Relaxed structures from a DFT study of a free-standing (111) film of 5 cation layers cut from non-polar orthorhombic (Pbcn) Hf0.5Zr0.5O2; indexed on a 4.9 × 5.7 × 5.2 Å cell, Hf and Zr in alternate planes, with 2 × (O replaced by NH) on each face per 48 Å² cell

They can include metastable forms, forms that only their symmetry keeps from distorting, and reference structures, such as a clean host or a free molecule. Many lattices were held, and may come from another functional. Learned potentials proposed many of the starting structures, and made any amorphous part.

A film (4 H, 10 Hf, 4 N, 36 O and 10 Zr atoms), relaxed in r2SCAN+rVV10:
64
Lattice="7.185 0 0 -3.4089 6.7305 0 0 0 29.6" pbc="T T F"
H 5.086 2.769 6.981
O 0.749 2.126 7.99
N 5.002 2.816 7.998
O 3.064 0.233 8.212
O 3.193 6.177 8.399
H 1.272 5.092 8.806
Hf 1.142 0.453 8.898
Zr 4.782 0.811 8.925
Hf -0.392 3.328 9.179
Zr 3.554 4.116 9.159
N 1.435 4.318 9.45
O -1.775 4.998 9.578
O -0.555 1.548 10.095
O 3.785 2.332 10.195
O 1.102 6.677 10.76
O 1.661 0.556 10.927
O 3.391 4.886 11.148
O -0.365 3.82 11.367
Hf 1.414 4.892 11.666
Zr -1.912 5.289 11.793
Hf 3.432 1.328 11.963
Zr 0.067 1.731 12.092
O 1.916 2.78 12.358
O 5.289 1.71 12.645
O -0.138 6.067 12.806
O 0.477 0.026 13.101
O 4.82 4.288 13.534
O 2.023 5.022 13.745
O -0.044 2.704 14.027
O 3.341 1.595 14.193
Hf 5.185 2.585 14.589
Zr 1.839 3.057 14.638
Hf 3.799 5.734 14.809
Zr 0.444 6.208 14.859
O 5.713 0.486 15.221
O -1.509 6.123 15.446
O 3.645 3.782 15.684
O 0.848 4.533 15.949
O 1.407 2.042 16.374
O -1.383 2.738 16.625
O 3.741 0.436 16.821
O 3.738 6.035 17.037
Hf 1.795 0.312 17.384
Zr 5.627 0.743 17.476
Hf 0.368 3.484 17.644
Zr 4.231 3.924 17.76
O -1.137 4.958 18.056
O 2.24 3.924 18.29
O 0.256 1.512 18.511
O 4.596 2.183 18.775
O 1.906 6.511 19.229
O 2.386 0.424 19.418
O 4.136 4.68 19.794
O 0.266 3.772 19.856
Hf 2.119 4.684 20.215
Zr -1.169 5.345 20.348
Hf 4.23 1.198 20.492
Zr 0.744 1.621 20.567
O 2.52 2.662 20.96
O 0.701 5.934 21.274
N 5.95 1.854 21.428
N -2.237 6.626 21.655
H 5.974 1.554 22.408
H -2.508 6.445 22.619

A film (4 H, 10 Hf, 4 N, 36 O and 10 Zr atoms), relaxed in r2SCAN+rVV10:
64
Lattice="7.185 0 0 -3.4089 6.7305 0 0 0 29.4" pbc="T T F"
H 5.106 2.796 7.015
O 0.735 2.203 7.964
N 4.973 2.798 8.029
O 2.969 0.308 8.243
O 3.07 6.211 8.4
Hf 1.006 0.514 8.927
Zr 4.74 0.79 8.911
H -0.919 5.589 9.114
Hf -0.37 3.334 9.201
Zr 3.525 4.134 9.162
N -1.734 5.081 9.517
O 1.479 4.18 9.613
O -0.56 1.544 10.093
O 3.851 2.377 10.244
O 1.034 6.632 10.721
O 1.653 0.621 10.942
O 3.402 4.967 11.117
O -0.357 3.819 11.384
Hf 1.437 4.876 11.684
Zr -1.888 5.321 11.8
Hf 3.453 1.34 11.962
Zr 0.09 1.746 12.112
O 1.949 2.8 12.391
O 5.322 1.646 12.663
O -0.119 6.066 12.816
O 0.523 0.044 13.129
O 4.803 4.263 13.513
O 2.045 5.037 13.746
O -0.031 2.734 14.025
O 3.363 1.591 14.2
Hf 5.207 2.577 14.6
Zr 1.868 3.063 14.637
Hf 3.822 5.729 14.811
Zr 0.482 6.216 14.862
O 5.75 0.483 15.236
O -1.476 6.097 15.446
O 3.663 3.774 15.69
O 0.886 4.539 15.967
O 1.406 2.032 16.341
O -1.372 2.739 16.636
O 3.769 0.468 16.82
O 3.767 6.01 17.04
Hf 1.818 0.316 17.345
Zr 5.659 0.717 17.525
Hf 0.378 3.465 17.642
Zr 4.245 3.919 17.767
O -1.105 4.958 18.07
O 2.251 3.864 18.314
O 0.31 1.495 18.488
O 4.694 2.204 18.828
O 1.949 6.482 19.252
O 2.472 0.452 19.357
O 4.147 4.688 19.787
O 0.232 3.708 19.911
Hf 2.125 4.595 20.254
Zr -1.162 5.366 20.291
Hf 4.151 1.207 20.484
Zr 0.906 1.585 20.556
N 2.596 2.601 21.029
O 0.654 5.941 21.266
O -2.24 6.574 21.495
N 6.002 1.716 21.648
H -1.299 2.595 22.154
H 6.099 1.015 22.385

A film (4 H, 10 Hf, 4 N, 36 O and 10 Zr atoms), relaxed in r2SCAN+rVV10:
64
Lattice="7.185 0 0 -3.4089 6.7305 0 0 0 29.6" pbc="T T F"
H 5.121 2.78 7.009
H 3.098 6.067 7.185
O 0.892 2.224 8.017
N 5.044 2.8 8.027
O 3.063 0.237 8.169
N 3.18 6.177 8.202
Hf 1.186 0.483 8.874
Zr 4.795 0.766 8.912
Hf -0.324 3.354 9.188
Zr 3.541 4.08 9.185
O 1.512 4.173 9.649
O -1.765 4.974 9.587
O -0.509 1.533 10.053
O 3.846 2.316 10.232
O 1.094 6.607 10.727
O 1.696 0.54 10.915
O 3.409 4.96 11.11
O -0.347 3.791 11.361
Hf 1.451 4.845 11.691
Zr -1.875 5.271 11.776
Hf 3.472 1.288 11.956
Zr 0.111 1.703 12.069
O 1.964 2.747 12.369
O 5.343 1.629 12.637
O -0.104 6.02 12.806
O 0.544 0.016 13.111
O 4.815 4.238 13.488
O 2.063 4.989 13.746
O -0.01 2.709 13.997
O 3.388 1.546 14.186
Hf 5.23 2.548 14.563
Zr 1.882 2.999 14.645
Hf 3.84 5.7 14.792
Zr 0.482 6.168 14.852
O 5.756 0.451 15.21
O -1.462 6.043 15.445
O 3.703 3.737 15.674
O 0.928 4.495 15.957
O 1.426 1.968 16.343
O -1.338 2.689 16.599
O 3.778 0.414 16.807
O 3.754 5.988 17.026
Hf 1.849 0.223 17.407
Zr 5.667 0.709 17.439
Hf 0.403 3.452 17.618
Zr 4.3 3.901 17.725
N -1.096 4.905 18.128
O 2.283 3.862 18.35
O 0.293 1.456 18.501
O 4.635 2.161 18.767
O 1.902 6.431 19.19
O 2.413 0.432 19.483
O 0.318 3.63 19.985
O 4.159 4.721 20.037
Hf 2.159 4.626 20.227
Zr -1.073 5.214 20.229
Hf 4.334 1.119 20.455
Zr 0.815 1.601 20.513
O 2.583 2.578 21.018
O 6.092 1.563 21.238
O 0.723 5.89 21.272
N -2.069 6.586 21.873
H -2.889 6.251 22.371
H 2.03 0.066 22.591

A film (4 H, 10 Hf, 4 N, 36 O and 10 Zr atoms), relaxed in r2SCAN+rVV10:
64
Lattice="7.185 0 0 -3.4089 6.7305 0 0 0 30" pbc="T T F"
H 2.47 2.879 6.984
H 2.353 4.495 7.216
N 2.334 3.595 7.692
O 1.069 1.263 8.224
O 0.532 6.488 8.49
N -1.359 4.171 8.837
Hf 0.478 3.063 8.955
Hf -1.428 6.364 8.992
O 3.641 5.825 9.184
Zr 3.853 3.779 9.422
Zr 5.495 0.334 9.571
O 4.053 1.883 10.208
O 1.727 3.877 10.208
O -0.331 1.78 10.413
O -1.261 6.689 10.973
O 1.686 6.468 11.403
O 3.857 4.318 11.546
Hf 3.564 1.239 12.113
Hf 1.846 4.565 12.14
O -0.101 3.932 12.163
Zr -1.695 5.176 12.414
Zr -0.035 1.758 12.467
O 2.002 2.44 12.684
O 5.199 1.997 13.013
O -0.124 6.356 13.33
O -3.083 6.63 13.278
O 2.112 4.827 14.182
O -2.008 4.48 14.297
O 0.038 2.366 14.555
O 3.427 1.745 14.926
Hf 5.231 2.63 15.12
Zr 1.825 3.002 15.226
Hf 3.768 5.846 15.249
Zr 0.306 6.283 15.348
O 5.595 0.445 15.644
O -1.666 6.609 15.867
O 3.625 3.995 16.203
O 0.544 4.487 16.288
O 1.614 2.312 17.133
O 5.717 2.701 17.151
O 3.696 0.234 17.441
O 3.667 6.217 17.547
Hf 1.702 0.445 17.919
Zr 5.505 0.789 18.055
Hf 0.224 3.615 18.159
Zr 4.01 4.029 18.276
O -1.367 5.02 18.536
O 2.011 4.387 18.766
O 0.145 1.682 19.028
O 4.298 2.257 19.23
O 2.286 0.516 19.914
O 5.433 0.088 19.989
O 0.1 3.934 20.325
O 3.939 4.721 20.336
Hf 1.899 4.855 20.756
Zr -1.412 5.464 20.843
Hf 4.038 1.339 21.029
Zr 0.409 1.678 21.125
N 2.255 2.75 21.685
O 0.446 6.083 21.781
N 5.704 2.119 22.008
O -2.538 6.696 22.005
H 2.394 2.834 22.7
H 5.696 2.284 23.016

A film (4 H, 10 Hf, 4 N, 36 O and 10 Zr atoms), relaxed in r2SCAN+rVV10:
64
Lattice="7.185 0 0 -3.4089 6.7305 0 0 0 29.4" pbc="T T F"
H 5.111 2.812 6.993
H 3.091 6.099 7.168
O 0.882 2.254 8.004
N 5.033 2.83 8.011
O 3.052 0.266 8.155
N 3.17 6.207 8.186
Hf 1.176 0.513 8.862
Zr 4.785 0.795 8.896
Hf -0.335 3.383 9.174
Zr 3.53 4.111 9.17
O 1.5 4.207 9.632
O -1.776 5.005 9.573
O -0.521 1.562 10.04
O 3.834 2.348 10.218
O 1.083 6.64 10.71
O 1.685 0.571 10.903
O 3.398 4.991 11.096
O -0.359 3.821 11.346
Hf 1.438 4.878 11.671
Zr -1.887 5.3 11.765
Hf 3.461 1.318 11.942
Zr 0.097 1.733 12.057
O 1.952 2.781 12.354
O 5.332 1.654 12.629
O -0.113 6.05 12.789
O 0.533 0.044 13.099
O 4.807 4.263 13.477
O 2.053 5.021 13.729
O -0.021 2.742 13.985
O 3.372 1.579 14.168
Hf 5.219 2.574 14.559
Zr 1.873 3.044 14.615
Hf 3.831 5.724 14.781
Zr 0.479 6.195 14.839
O 5.755 0.479 15.201
O -1.47 6.073 15.426
O 3.68 3.761 15.653
O 0.919 4.534 15.957
O 1.408 2.013 16.327
O -1.337 2.734 16.589
O 3.768 0.454 16.769
O 3.767 6.007 17.013
Hf 1.83 0.305 17.348
Zr 5.655 0.72 17.448
Hf 0.409 3.455 17.628
Zr 4.272 3.9 17.721
O -1.093 4.964 18.031
O 2.301 3.801 18.298
O 0.279 1.468 18.488
O 4.662 2.169 18.724
O 1.863 6.435 19.185
O 2.485 0.48 19.352
O 0.31 3.763 19.803
O 4.182 4.665 19.758
Hf 2.167 4.643 20.204
Zr -1.126 5.378 20.237
Hf 4.338 1.21 20.48
Zr 0.763 1.529 20.565
O 6.055 1.772 21.243
N 2.606 2.602 21.176
N 0.744 5.929 21.391
O -2.269 6.553 21.455
H 2.701 2.714 22.193
H 0.648 5.929 22.407

A film (4 H, 10 Hf, 4 N, 36 O and 10 Zr atoms), relaxed in r2SCAN+rVV10:
64
Lattice="7.185 0 0 -3.4089 6.7305 0 0 0 29.6" pbc="T T F"
H 1.375 2.401 7.036
H 5.095 2.737 7.005
N 0.891 2.184 7.902
N 4.989 2.77 8.021
O 3.075 0.16 8.218
O 3.176 6.124 8.419
Hf 1.161 0.394 8.905
Zr 4.811 0.723 8.918
Hf -0.35 3.363 9.15
Zr 3.491 4.058 9.182
O 1.467 4.235 9.627
O -1.796 4.952 9.562
O -0.47 1.556 10.015
O 3.826 2.288 10.217
O 1.136 6.625 10.76
O 1.682 0.509 10.924
O 3.398 4.871 11.148
O -0.366 3.793 11.362
Hf 1.429 4.837 11.695
Zr -1.9 5.246 11.786
Hf 3.459 1.282 11.956
Zr 0.092 1.7 12.064
O 1.938 2.731 12.365
O 5.324 1.658 12.632
O -0.121 6.018 12.807
O 0.503 0.004 13.102
O 4.815 4.243 13.515
O 2.043 4.977 13.752
O -0.025 2.693 14.001
O 3.372 1.544 14.185
Hf 5.212 2.543 14.57
Zr 1.862 2.991 14.648
Hf 3.818 5.695 14.797
Zr 0.459 6.163 14.854
O 5.732 0.446 15.21
O -1.486 6.053 15.446
O 3.68 3.732 15.681
O 0.902 4.49 15.959
O 1.406 1.967 16.349
O -1.357 2.684 16.604
O 3.757 0.411 16.81
O 3.733 5.985 17.029
Hf 1.827 0.221 17.411
Zr 5.645 0.704 17.443
Hf 0.382 3.448 17.622
Zr 4.279 3.897 17.73
N -1.117 4.902 18.131
O 2.262 3.859 18.353
O 0.272 1.451 18.505
O 4.615 2.157 18.771
O 1.879 6.426 19.192
O 2.393 0.428 19.486
O 0.297 3.626 19.988
O 4.138 4.719 20.04
Hf 2.138 4.622 20.23
Zr -1.093 5.211 20.231
Hf 4.312 1.115 20.458
Zr 0.794 1.596 20.516
O 2.563 2.575 21.02
O 6.071 1.559 21.241
O 0.703 5.885 21.275
N -2.088 6.583 21.877
H -2.908 6.247 22.376
H 2.011 0.062 22.595

A film (4 H, 10 Hf, 4 N, 36 O and 10 Zr atoms), relaxed in r2SCAN+rVV10:
64
Lattice="7.185 0 0 -3.4089 6.7305 0 0 0 29.4" pbc="T T F"
H 1.378 2.428 7.014
H 5.104 2.767 6.985
N 0.898 2.213 7.883
N 4.997 2.798 8
O 3.082 0.188 8.196
O 3.184 6.154 8.398
Hf 1.169 0.423 8.887
Zr 4.818 0.753 8.896
Hf -0.343 3.392 9.131
Zr 3.497 4.084 9.161
O -1.791 4.979 9.542
O 1.472 4.266 9.607
O -0.464 1.586 9.997
O 3.827 2.315 10.195
O 1.146 6.657 10.741
O 1.688 0.536 10.907
O 3.405 4.893 11.13
O -0.359 3.824 11.344
Hf 1.434 4.87 11.672
Zr -1.896 5.275 11.772
Hf 3.467 1.312 11.939
Zr 0.097 1.729 12.049
O 1.942 2.763 12.347
O 5.329 1.691 12.618
O -0.113 6.051 12.789
O 0.502 0.028 13.083
O 4.832 4.273 13.507
O 2.049 5.007 13.733
O -0.017 2.717 13.99
O 3.375 1.58 14.168
Hf 5.22 2.571 14.565
Zr 1.87 3.037 14.619
Hf 3.827 5.722 14.786
Zr 0.474 6.191 14.841
O 5.747 0.475 15.201
O -1.479 6.096 15.425
O 3.676 3.761 15.661
O 0.902 4.528 15.955
O 1.413 2.019 16.34
O -1.341 2.73 16.596
O 3.766 0.445 16.776
O 3.763 6.01 17.019
Hf 1.825 0.307 17.354
Zr 5.65 0.719 17.455
Hf 0.404 3.456 17.635
Zr 4.265 3.9 17.728
O -1.101 4.963 18.035
O 2.294 3.813 18.303
O 0.274 1.47 18.496
O 4.651 2.168 18.729
O 1.863 6.44 19.197
O 2.479 0.479 19.36
O 0.304 3.765 19.81
O 4.176 4.662 19.767
Hf 2.161 4.646 20.212
Zr -1.134 5.379 20.245
Hf 4.332 1.212 20.488
Zr 0.755 1.531 20.573
N 2.598 2.603 21.183
O 6.048 1.777 21.25
N 0.737 5.931 21.399
O -2.278 6.554 21.462
H 2.694 2.715 22.2
H 0.641 5.931 22.415

A film (4 H, 10 Hf, 4 N, 36 O and 10 Zr atoms), relaxed in r2SCAN+rVV10:
64
Lattice="7.185 0 0 -3.4089 6.7305 0 0 0 29.5" pbc="T T F"
H 1.275 2.46 7.017
H 3.056 6.12 7.277
N 0.861 2.27 7.924
O 3.07 0.302 8.237
O 5.007 2.841 8.231
N 3.148 6.183 8.297
Hf 1.174 0.491 8.943
Zr 4.789 0.86 8.985
Hf -0.345 3.426 9.198
Zr 3.53 4.097 9.259
O -1.77 5.026 9.6
O 1.492 4.199 9.739
O -0.459 1.607 10.063
O 3.764 2.329 10.319
O 1.11 6.654 10.782
O 1.674 0.558 10.99
O 3.407 4.978 11.165
O -0.376 3.837 11.421
Hf 1.433 4.883 11.741
Zr -1.889 5.3 11.846
Hf 3.449 1.31 12.033
Zr 0.095 1.747 12.123
O 1.942 2.781 12.44
O 5.328 1.674 12.692
O -0.112 6.05 12.865
O 0.521 0.055 13.173
O 4.806 4.276 13.559
O 2.052 5.024 13.806
O -0.026 2.746 14.059
O 3.371 1.581 14.249
Hf 5.217 2.58 14.634
Zr 1.868 3.048 14.691
Hf 3.826 5.732 14.856
Zr 0.477 6.197 14.919
O 5.749 0.486 15.277
O -1.474 6.081 15.501
O 3.677 3.766 15.729
O 0.913 4.536 16.033
O 1.404 2.017 16.404
O -1.341 2.739 16.665
O 3.765 0.454 16.848
O 3.763 6.013 17.089
Hf 1.826 0.31 17.424
Zr 5.652 0.726 17.525
Hf 0.405 3.459 17.706
Zr 4.267 3.905 17.795
O -1.098 4.968 18.107
O 2.297 3.807 18.373
O 0.276 1.473 18.566
O 4.657 2.175 18.8
O 1.86 6.441 19.262
O 2.481 0.484 19.43
O 4.178 4.671 19.834
O 0.306 3.768 19.88
Hf 2.164 4.648 20.28
Zr -1.131 5.382 20.315
Hf 4.335 1.215 20.556
Zr 0.759 1.533 20.643
O 6.052 1.777 21.319
N 2.602 2.607 21.252
N 0.741 5.934 21.467
O -2.272 6.558 21.534
H 2.699 2.719 22.269
H 0.645 5.934 22.483

A film (4 H, 10 Hf, 4 N, 36 O and 10 Zr atoms), relaxed in r2SCAN+rVV10:
64
Lattice="7.185 0 0 -3.4089 6.7305 0 0 0 29.7" pbc="T T F"
H -1.072 2.179 7.01
H 4.664 2.82 7.254
N 5.471 2.451 7.756
O 1.041 2.247 8.2
O 3.13 0.071 8.256
N 3.243 6.125 8.403
Hf 1.242 0.421 8.927
Zr 4.92 0.524 8.967
Hf -0.311 3.331 9.304
Zr 3.37 4.262 9.327
O -1.8 4.831 9.639
O 1.391 4.327 9.766
O 3.865 2.297 10.111
O -0.503 1.535 10.154
O 1.153 6.628 10.868
O 1.708 0.482 10.978
O 3.364 4.929 11.261
O -0.372 3.796 11.494
Hf 3.492 1.354 11.907
Hf 1.386 4.861 11.862
Zr -1.893 5.258 11.869
Zr 0.095 1.688 12.154
O 1.94 2.753 12.402
O 5.311 1.706 12.701
O -0.131 6.06 12.889
O 0.491 0.005 13.185
O 4.822 4.275 13.609
O 2.033 4.99 13.861
O -0.016 2.685 14.093
O 3.37 1.582 14.266
Hf 5.205 2.565 14.65
Zr 1.862 2.998 14.749
Hf 3.813 5.719 14.896
Zr 0.442 6.207 14.94
O 5.723 0.47 15.296
O -1.499 6.1 15.539
O 3.677 3.763 15.773
O 0.876 4.519 16.045
O 1.41 2.003 16.456
O -1.367 2.709 16.695
O 3.747 0.438 16.905
O 3.723 6.017 17.124
Hf 1.817 0.25 17.512
Zr 5.633 0.734 17.537
Hf 0.369 3.485 17.712
Zr 4.266 3.924 17.824
N -1.133 4.932 18.227
O 2.248 3.899 18.447
O 0.259 1.485 18.6
O 4.6 2.187 18.866
O 1.873 6.463 19.293
O 2.38 0.459 19.584
O 0.282 3.66 20.086
O 4.126 4.746 20.141
Hf 2.125 4.655 20.326
Zr -1.108 5.243 20.331
Hf 4.3 1.148 20.557
Zr 0.777 1.63 20.61
O 2.547 2.606 21.115
O 6.056 1.596 21.343
O 0.689 5.919 21.371
N -2.105 6.615 21.972
H -2.924 6.279 22.471
H 1.993 0.099 22.69

A film (4 H, 10 Hf, 4 N, 36 O and 10 Zr atoms), relaxed in r2SCAN+rVV10:
64
Lattice="7.185 0 0 -3.4089 6.7305 0 0 0 30.5" pbc="T T F"
H -0.399 0.991 7.001
H 5.487 1.939 7.233
N 6.277 1.514 7.71
O 1.826 1.382 8.306
O 0.614 5.957 8.302
N 3.939 5.546 8.703
Hf -1.267 6.254 8.962
Hf 0.463 2.622 9.082
O -1.113 3.97 9.187
Zr 2.224 6.602 9.218
Zr 4.068 3.631 9.483
O 1.988 3.741 9.901
O 4.307 1.58 10.006
O -0.084 1.325 10.428
O -1.044 6.371 10.956
O 1.82 6.146 11.272
O 4.119 4.11 11.457
Hf 3.86 0.933 11.878
Hf 2.079 4.272 11.987
O 0.113 3.705 12.055
O 2.232 2.136 12.309
Zr 0.22 1.532 12.428
Zr -1.441 4.957 12.455
O 5.387 1.774 12.944
O -2.922 6.392 13.148
O -0.045 6.252 13.4
O 2.377 4.467 13.998
O -1.937 4.268 14.356
O 0.306 2.181 14.499
Hf 5.499 2.355 15.044
Hf 3.792 5.73 15.048
O 3.518 1.814 15.102
O 5.621 0.233 15.367
Zr 1.917 3.015 15.427
Zr 0.206 6.385 15.43
O -1.808 6.605 15.98
O 0.463 4.497 16.152
O 3.328 4.321 16.466
O 5.736 2.54 17.063
O 1.449 2.368 17.359
O 3.708 0.297 17.528
Hf 1.715 0.478 18.049
Hf -0.038 3.766 18.02
O 3.502 6.642 18.154
O -1.558 5.071 18.422
Zr 3.65 4.463 18.482
Zr 5.264 1.073 18.611
O 1.555 4.68 18.993
O 3.889 2.62 19.256
O -0.439 2.414 19.519
O 2.018 0.717 20.048
O 4.821 0.449 20.506
O 3.68 5.095 20.547
Hf 1.626 5.117 20.941
Hf 3.467 2.123 21.269
O -0.343 4.828 21.326
Zr -1.95 6.132 21.408
Zr -0.211 2.509 21.543
N 1.788 3.226 21.738
O 5.063 2.854 22.141
O 0.134 0.665 22.237
N 2.884 0.563 22.772
H 3.678 0.121 23.226
H 2.379 1.064 23.499

A film (4 H, 10 Hf, 4 N, 36 O and 10 Zr atoms), relaxed in r2SCAN+rVV10:
64
Lattice="7.185 0 0 -3.4089 6.7305 0 0 0 29.7" pbc="T T F"
H -0.036 1.933 6.989
H 1.461 2.498 7.208
N 0.644 2.164 7.711
O 3.022 0.464 8.299
O 5.037 2.832 8.272
O 3.165 6.183 8.49
Hf 1.125 0.402 9.044
Zr 4.797 0.857 9.058
Hf -0.387 3.509 9.321
Zr 3.555 4.1 9.293
O 1.539 4.081 9.499
O -1.764 5.106 9.513
O -0.428 1.579 10.046
O 3.819 2.318 10.361
O 1.114 6.598 10.799
O 1.685 0.545 11.029
O 3.423 4.904 11.18
N -0.356 3.845 11.401
Hf 1.431 4.839 11.821
Zr -1.86 5.267 11.919
Hf 3.46 1.295 12.087
Zr 0.093 1.783 12.133
O 1.979 2.763 12.483
O 5.334 1.647 12.735
O -0.093 6.058 12.922
O 0.534 0.062 13.228
O 4.805 4.268 13.614
O 2.044 5.005 13.853
O -0.019 2.734 14.109
O 3.384 1.567 14.304
Hf 5.227 2.565 14.678
Zr 1.87 3.013 14.766
Hf 3.831 5.741 14.89
Zr 0.47 6.187 14.976
O 5.738 0.475 15.324
O -1.474 6.068 15.563
O 3.692 3.762 15.784
O 0.918 4.514 16.076
O 1.415 1.99 16.464
O -1.349 2.71 16.713
O 3.765 0.431 16.928
O 3.741 6.016 17.141
Hf 1.834 0.244 17.527
Zr 5.653 0.731 17.56
Hf 0.388 3.476 17.739
Zr 4.282 3.925 17.831
N -1.114 4.926 18.246
O 2.269 3.89 18.468
O 0.278 1.482 18.621
O 4.618 2.187 18.883
O 1.89 6.458 19.31
O 2.398 0.455 19.601
O 0.303 3.655 20.103
O 4.144 4.749 20.165
Hf 2.145 4.652 20.346
Zr -1.089 5.239 20.349
Hf 4.317 1.146 20.572
Zr 0.799 1.625 20.633
O 2.568 2.602 21.135
O 6.075 1.592 21.357
O 0.708 5.916 21.389
N -2.081 6.614 21.994
H -2.899 6.276 22.493
H 2.018 0.097 22.711

A film (4 H, 10 Hf, 4 N, 36 O and 10 Zr atoms), relaxed in r2SCAN+rVV10:
64
Lattice="7.185 0 0 -3.4089 6.7305 0 0 0 29.8" pbc="T T F"
H 0.002 1.989 6.979
H 1.514 2.489 7.253
N 0.656 2.219 7.726
O 5.007 2.885 8.296
O 2.988 0.553 8.422
O 3.174 6.12 8.528
Hf 1.073 0.429 9.127
Zr 4.812 0.894 9.152
Hf -0.391 3.443 9.33
Zr 3.554 4.12 9.35
O 1.535 4.039 9.711
O -1.768 5.079 9.699
N -0.44 1.602 10.116
O 3.871 2.37 10.47
O 1.058 6.584 10.857
O 1.713 0.532 11.121
O 3.397 4.984 11.262
O -0.361 3.868 11.5
Hf 1.45 4.851 11.867
Zr -1.89 5.299 11.981
Hf 3.455 1.299 12.141
Zr 0.092 1.733 12.163
O 1.951 2.778 12.515
O 5.343 1.611 12.806
O -0.102 6.029 12.983
O 0.539 0.045 13.284
O 4.784 4.249 13.651
O 2.056 5.01 13.897
O -0.03 2.778 14.14
O 3.368 1.566 14.338
Hf 5.229 2.559 14.72
Zr 1.862 3.022 14.789
Hf 3.835 5.721 14.96
Zr 0.465 6.183 15.027
O 5.754 0.468 15.381
O -1.465 6.02 15.62
O 3.676 3.747 15.833
O 0.938 4.522 16.13
O 1.407 1.988 16.495
O -1.348 2.728 16.745
O 3.757 0.453 16.951
O 3.766 5.99 17.201
Hf 1.832 0.28 17.588
Zr 5.662 0.719 17.593
Hf 0.406 3.44 17.771
Zr 4.258 3.896 17.877
O -1.105 4.9 18.216
O 2.297 3.803 18.478
O 0.248 1.485 18.622
O 4.666 2.188 18.917
O 1.852 6.405 19.296
N 2.393 0.41 19.645
O 0.296 3.685 20.007
O 4.149 4.764 20.042
Hf 2.15 4.614 20.378
Zr -1.09 5.302 20.443
Hf 4.326 1.081 20.57
Zr 0.851 1.597 20.65
O 2.541 2.671 21.202
O 6.113 1.506 21.344
O 0.751 5.857 21.455
N -2.115 6.546 22.08
H -2.974 6.279 22.555
H 1.956 0.038 22.821
